Simulation summary

* Ni3ScB2 in P6/mmm, No. 191: r²SCAN lowest q = 0 optical phonon frequency ν_opt (minus sign if imaginary) 152.3 cm⁻¹
* OsV5Si2 in P-4m2, No. 115: PET-OMat-S (machine-learned potential) lowest q = 0 optical phonon frequency ν_opt (minus sign if imaginary) 153.5 cm⁻¹
* Mg2ZrPbO6 in R3: GGA-PBEsol lowest q = 0 optical phonon frequency ν_opt (minus sign if imaginary) 157.3 cm⁻¹, mean electronic dielectric constant ε_∞ 4.972, orientationally averaged refractive index in the long-wavelength limit 2.230, double refraction (n_e − n_o) -0.049
* SbCl5 in P21/c, No. 14, at 4 GPa: LDA lowest q = 0 optical phonon frequency ν_opt (minus sign if imaginary) 38.49 cm⁻¹
* MnBa2TeO6 in P4/mmm, No. 123: GGA-PBEsol lowest q = 0 optical phonon frequency ν_opt (minus sign if imaginary) 92.31 cm⁻¹
* Pd2NiSi4 in R-3m: GGA-PBEsol lowest q = 0 optical phonon frequency ν_opt (minus sign if imaginary) 64.02 cm⁻¹
* PtSnO4 in Cmmm, No. 65: SevenNet-l3i5 (machine-learned potential) lowest q = 0 optical phonon frequency ν_opt (minus sign if imaginary) 76.21 cm⁻¹
* cubic Al3Ti: PET-MAD-S 1.6 (machine-learned potential) lowest q = 0 optical phonon frequency ν_opt (minus sign if imaginary) 276.2 cm⁻¹
* ReO3 in P6/mmm, No. 191: GGA-PBEsol lowest q = 0 optical phonon frequency ν_opt (minus sign if imaginary) -61.56 cm⁻¹
* CrMo6Ti in Cmmm, No. 65: GGA-PBEsol lowest q = 0 optical phonon frequency ν_opt (minus sign if imaginary) 163.0 cm⁻¹
* C6H6Te6 in P21/c, No. 14: rVV10 lowest q = 0 optical phonon frequency ν_opt (minus sign if imaginary) 17.02 cm⁻¹
* BiIn2S in P4/mmm, No. 123: PET-OMat-S (machine-learned potential) lowest q = 0 optical phonon frequency ν_opt (minus sign if imaginary) -86.91 cm⁻¹
* WSnSe4 in P2/m, No. 10: rVV10 lowest q = 0 optical phonon frequency ν_opt (minus sign if imaginary) -50.22 cm⁻¹
* TiMn2CoO6 in R3, No. 146: PET-OMat-S (machine-learned potential) lowest q = 0 optical phonon frequency ν_opt (minus sign if imaginary) 134.1 cm⁻¹
* Rb2CsNbO4 in I-42m: GGA-PBEsol lowest q = 0 optical phonon frequency ν_opt (minus sign if imaginary) 49.21 cm⁻¹
* L12 Pd3Ti, under biaxial strain of +2.4% in the (111) plane: HSE lowest q = 0 optical phonon frequency ν_opt (minus sign if imaginary) 90.35 cm⁻¹
* Hg9ZnMg2S6Te6 in Cm, No. 8: PET-OMAD-S (machine-learned potential) lowest q = 0 optical phonon frequency ν_opt (minus sign if imaginary) 14.98 cm⁻¹
* Al3Mo in P63/mmc, No. 194: EAM (force field) lowest q = 0 optical phonon frequency ν_opt (minus sign if imaginary) 60.54 cm⁻¹
* BaRu3Ni2 in P6/mmm: PET-OMat-S (machine-learned potential) lowest q = 0 optical phonon frequency ν_opt (minus sign if imaginary) -86.73 cm⁻¹
* AlNaSi in P4/nmm, No. 129, under biaxial strain of +1% in the (001) plane: GGA-PBEsol lowest q = 0 optical phonon frequency ν_opt (minus sign if imaginary) 104.1 cm⁻¹
* InGaN2 in R-3m: r²SCAN lowest q = 0 optical phonon frequency ν_opt (minus sign if imaginary) 136.2 cm⁻¹
* Hg4S2SeTe in P3m1: Stillinger-Weber (force field) lowest q = 0 optical phonon frequency ν_opt (minus sign if imaginary) 17.05 cm⁻¹
* AlIn2As3 in Imm2, No. 44: r²SCAN lowest q = 0 optical phonon frequency ν_opt (minus sign if imaginary) 57.69 cm⁻¹
* CuSc2C2 in C2/m, No. 12: PET-OMat-S (machine-learned potential) (remark: doubtful: it relaxed to a cell whose proportions differ from the given one's by over 8%) lowest q = 0 optical phonon frequency ν_opt (minus sign if imaginary) 95.19 cm⁻¹